Calculated properties

With DFT (r2SCAN), we obtain for Cd replacing vanadium in rutile VO2 (1/8 substitution) a cell length a of 4.639 Å, a unit-cell parameter c of 2.945 Å, a mean dopant-site bond length (CN = 6) of 2.193 Å and a lattice volume change on a per-atom basis of 8.386 %.

With DFT (r2SCAN), we obtain for Hg3 Se2 Te1 [Pmm2] a cell length a of 4.465 Å, a unit-cell parameter b of 13.41 Å and a unit-cell parameter c of 6.308 Å.

Calculations on B replacing C in C1 Mg2 Rh6 [Fm-3m] (1/4 substitution) with DFT (r2SCAN) yield a cell length a of 7.871 Å, a mean dopant-site bond length (CN = 6) of 2.050 Å and a lattice volume change on a per-atom basis of 0.377 %.

Calculations on Zn replacing Al (site 2 of 6) in Al6 As7 B1 [R3m] (1/24 substitution) with DFT (r2SCAN) yield a cell length a of 3.928 Å, a unit-cell parameter c of 67.98 Å, a mean dopant-site bond length (CN = 4) of 2.435 Å and a lattice volume change on a per-atom basis of -0.144 %.

With DFT (r2SCAN), we obtain for Rb substituting for Sr (6-fold site) in Sr3V2O8 [R-3m] (1 in 12) a cell length a of 5.630 Å, a unit-cell parameter c of 20.22 Å, a mean dopant-site bond length (CN = 6) of 2.770 Å and a lattice volume change on a per-atom basis of 1.235 %.

With r2SCAN+D3(BJ), we obtain for Nb2 S8 Ta1 W1 [P-6m2] a cell length a of 3.287 Å and a unit-cell parameter c of 24.54 Å.

Calculations on Mg replacing Al (site 2 of 3) in Al3 Ga1 N4 [P2_1] (1/12 substitution) with DFT (r2SCAN) yield a cell length a of 5.445 Å, a unit-cell parameter b of 5.048 Å, a unit-cell parameter c of 6.288 Å, a mean dopant-site bond length (CN = 4) of 2.044 Å and a lattice volume change on a per-atom basis of 1.466 %.

Calculations on Se substituting for As (site 1 of 2) in Y4As3Sb [Cmmm] (1 in 12) with DFT (r2SCAN) yield a cell length a of 8.377 Å, a unit-cell parameter b of 11.85 Å, a unit-cell parameter c of 4.183 Å, a mean dopant-site bond length (CN = 6) of 2.948 Å and a lattice volume change on a per-atom basis of -0.155 %.

With DFT (r2SCAN), we obtain for Zr replacing Co (site 1 of 2) in C14 Laves phase TaCo2 (1/24 substitution) a cell length a of 4.841 Å, a unit-cell parameter c of 7.775 Å, a mean dopant-site bond length (CN = 6) of 2.538 Å and a lattice volume change on a per-atom basis of 2.517 %.

With DFT (r2SCAN), we obtain for Mo1 N5 Ta1 W3 [P3m1] a cell length a of 2.878 Å and a unit-cell parameter c of 14.36 Å.

With DFT (r2SCAN), we obtain for Ag replacing Sr in Al4 O7 Sr1 [C2/c] (1/4 substitution) a cell length a of 13.01 Å, a unit-cell parameter b of 8.990 Å, a unit-cell parameter c of 5.526 Å, a mean dopant-site bond length (CN = 7) of 2.646 Å and a lattice volume change on a per-atom basis of -1.595 %.

With DFT (r2SCAN), we obtain for Au replacing Ti (15-fold site) in hexagonal Ti5Si3 (1/20 substitution) a cell length a of 7.438 Å, a unit-cell parameter c of 5.135 Å, a mean dopant-site bond length (CN = 15) of 3.027 Å and a lattice volume change on a per-atom basis of -0.022 %.